Ca2MnNi3Ge4 in P-4m2; r²SCAN with spin–orbit coupling; orbital moment μ_L of Mn for spins parallel to the c axis: 0.012 μ_B; orbital contribution to the Mn magnetic moment with spins oriented along the a axis: 0.014 μ_B
TiNbPt6 in P4/mmm; r²SCAN with spin–orbit coupling; orbital moment μ_L of Ti for spins parallel to the c axis: 0.017 μ_B; orbital contribution to the Ti magnetic moment with spins oriented along the a axis: 0.008 μ_B; orbital contribution to the Nb magnetic moment with spins oriented along the a axis: -0.003 μ_B
Cs3HgMn2Cl9 in R-3m; r²SCAN with spin–orbit coupling; orbital moment μ_L of Mn for spins parallel to the c axis: 0.005 μ_B; orbital contribution to the Mn magnetic moment with spins oriented along the a axis: 0.004 μ_B
MgFe2B6 in Immm; r²SCAN with spin–orbit coupling; orbital contribution to the Fe magnetic moment with spins oriented along the a axis: 0.017 μ_B; orbital moment μ_L of Fe for spins parallel to the c axis: 0.012 μ_B
Sc3Fe8Zn in R3m; r²SCAN with spin–orbit coupling; orbital moment μ_L of Zn for spins parallel to the c axis: -0.003 μ_B; orbital contribution to the Zn magnetic moment with spins oriented along the a axis: -0.003 μ_B
gamma-sodium ferrite; r²SCAN with spin–orbit coupling; orbital moment μ_L of Fe for spins parallel to the c axis: 0.016 μ_B; orbital contribution to the Fe magnetic moment with spins oriented along the a axis: 0.016 μ_B
BaMnRuO6 in P312; r²SCAN with spin–orbit coupling; orbital moment μ_L of Mn for spins parallel to [−0.16 0 1]: -0.021 μ_B; orbital moment μ_L of Ru for spins parallel to [−0.16 0 1]: -0.043 μ_B; μ_orb of Mn (spins ∥ [120]): -0.018 μ_B
ε-iron oxyhydroxide in Pmn2_1; r²SCAN with spin–orbit coupling; orbital contribution to the Fe magnetic moment with spins oriented along the a axis: 0.016 μ_B; orbital moment μ_L of Fe for b-axis magnetisation: 0.017 μ_B
ZrTaMn4 in R3m; r²SCAN with spin–orbit coupling; orbital moment μ_L of Zr for spins parallel to the c axis: -0.027 μ_B; orbital moment μ_L of Ta for spins parallel to the c axis: -0.018 μ_B; orbital contribution to the Zr magnetic moment with spins oriented along the a axis: -0.037 μ_B; orbital contribution to the Ta magnetic moment with spins oriented along the a axis: -0.022 μ_B
TiCoPd2 in P4/mmm; r²SCAN with spin–orbit coupling; orbital moment μ_L of Ti for spins parallel to the c axis: -0.017 μ_B; orbital contribution to the Pd magnetic moment with spins oriented along the a axis: 0.008 μ_B
Ti6FeNi5 in P2/m; r²SCAN with spin–orbit coupling; orbital moment μ_L of Fe for b-axis magnetisation: 0.025 μ_B; orbital moment μ_L of Fe for spins parallel to [1 0 −0.47]: 0.023 μ_B
FeNi5Al4 in P4/mmm; r²SCAN with spin–orbit coupling; orbital moment μ_L of Fe for spins parallel to the c axis: 0.047 μ_B; orbital contribution to the Fe magnetic moment with spins oriented along the a axis: 0.050 μ_B
CaFe2Si2B in P4/mmm; r²SCAN with spin–orbit coupling; orbital moment μ_L of Fe for spins parallel to the c axis: 0.021 μ_B; orbital moment μ_L of Si for spins parallel to the c axis: -0.003 μ_B; orbital moment μ_L of B for spins parallel to the c axis: -0.003 μ_B; orbital contribution to the Fe magnetic moment with spins oriented along the a axis: 0.047 μ_B; orbital contribution to the Si magnetic moment with spins oriented along the a axis: -0.001 μ_B; orbital contribution to the B magnetic moment with spins oriented along the a axis: 0.001 μ_B
MnTe2O5 in Pbcn; r²SCAN with spin–orbit coupling; orbital contribution to the Mn magnetic moment with spins oriented along the a axis: 0.002 μ_B; orbital moment μ_L of Mn for spins parallel to the c axis: 0.003 μ_B
FeNiCu in Imm2; r²SCAN with spin–orbit coupling; orbital moment μ_L of Fe for b-axis magnetisation: 0.056 μ_B; orbital moment μ_L of Fe for spins parallel to the c axis: 0.058 μ_B
NiPt5 in P4/mmm; r²SCAN with spin–orbit coupling; orbital moment μ_L of Ni for spins parallel to the c axis: 0.027 μ_B; orbital contribution to the Ni magnetic moment with spins oriented along the a axis: 0.005 μ_B
FeCoRhPt in I-4m2; r²SCAN with spin–orbit coupling; orbital contribution to the Rh magnetic moment with spins oriented along the a axis: 0.046 μ_B; orbital contribution to the Pt magnetic moment with spins oriented along the a axis: 0.105 μ_B
NaMnF4 in P2_1/c; r²SCAN with spin–orbit coupling; orbital moment μ_L of Mn for spins parallel to [0.19 0 1]: -0.017 μ_B; orbital moment μ_L of Mn for b-axis magnetisation: -0.011 μ_B
KLiCrCl6 in C2; r²SCAN with spin–orbit coupling; μ_orb of Cr (spins ∥ [4 0 −1]): -0.039 μ_B; orbital moment μ_L of Cr for spins parallel to [0.29 0 1]: -0.045 μ_B
HfFeAl in P-62m; r²SCAN with spin–orbit coupling; orbital moment μ_L of Hf for spins parallel to the c axis: -0.018 μ_B; orbital contribution to the Hf magnetic moment with spins oriented along the a axis: -0.014 μ_B
Fe2PdAu in P4/mmm; r²SCAN with spin–orbit coupling; orbital moment μ_L of Fe for spins parallel to the c axis: 0.064 μ_B; orbital moment μ_L of Pd for spins parallel to the c axis: 0.022 μ_B; orbital contribution to the Fe magnetic moment with spins oriented along the a axis: 0.052 μ_B; orbital contribution to the Pd magnetic moment with spins oriented along the a axis: 0.023 μ_B
MnRh in Pm-3m; r²SCAN with spin–orbit coupling; μ_orb of Mn (spins ∥ [1 −1 −1]): 0.018 μ_B; μ_orb of Rh (spins ∥ [1 −1 −1]): -0.006 μ_B; μ_orb of Mn (spins ∥ [110]): 0.021 μ_B; μ_orb of Rh (spins ∥ [110]): 0.016 μ_B
ScCrPd6 in P4/mmm; r²SCAN with spin–orbit coupling; orbital moment μ_L of Cr for spins parallel to the c axis: 0.003 μ_B; orbital contribution to the Cr magnetic moment with spins oriented along the a axis: -0.003 μ_B
Fe14GaSi in P4/mmm; r²SCAN with spin–orbit coupling; orbital moment μ_L of Ga for spins parallel to the c axis: -0.002 μ_B; orbital moment μ_L of Si for spins parallel to the c axis: -0.002 μ_B; orbital contribution to the Ga magnetic moment with spins oriented along the a axis: -0.001 μ_B; orbital contribution to the Si magnetic moment with spins oriented along the a axis: -0.002 μ_B